Computed values

Within vdW-DF3-opt1, Sn substituting for In (next to 2 As and 2 Sb) in In3Al3As4Sb2 in Cm (1 in 9) (remark: doubtful: it includes the strain energy of another functional's geometry) is found to have a substitution energy of 0.6 eV.

Within r²SCAN+SOC, K substituting for Ba in BaCa3Ir in R-3m (1 in 7) (remark: doubtful: it includes the strain energy of another functional's geometry) is found to have a substitution energy of 0.3 eV.

Within PBEsol+D3(BJ), Sb substituting for P (site 3 of 3) in Al4NP3 in R3m (1 in 12) (remark: doubtful: it includes the strain energy of another functional's geometry) is found to have a substitution energy of 2.1 eV.

Within hybrid DFT (HSE06), Ga substituting for Zn in ZnAl3 in C2/m (1 in 9) is found to have a substitution energy of 0.0 eV.

O substituting for H in a sheet of LuHCl (1 in 8) was studied in r²SCAN+rVV10 (remark: doubtful), where its substitution energy equals -5.1 eV.

Within DFT-PBEsol, an In-for-Au substitution (In_Au) (next to 6 Sb) in cubic Au4GeSb3 in Pm-3m (1 in 16) is found to have a substitution energy of 0.2 eV.

Ge substituting for Ga in Mg2PtGaO6 in R3 (1 in 4) was studied in r²SCAN+D3(BJ), where its substitution energy equals -0.6 eV.

Cd substituting for Co in L10 CoPt in P4/mmm (1 in 16) was studied in DFT (r2SCAN) (remark: doubtful: it includes the strain energy of another functional's geometry), where its substitution energy equals 0.3 eV.